Calculations on diffusion of the interstitial C along the coincidence interface of Si-terminated CoSi2(111) with N-terminated WC-type TaN(0001) (7:12 supercell match, relative rotation 10.9°, with the strain (-2.2% and -2.2%) applied to TaN) with DFT (r2SCAN) (remark: this method missed its lab check; an idealized interface; the defect's lowest form includes an antisite, and might come apart; some host atoms leave their sites in the lowest form; a lower structure may exist; the clean interface may be only metastable) yield an E$_{seg}$ relative to the same defect in bulk CoSi$_2$ (negative = bound) of -2.45 eV.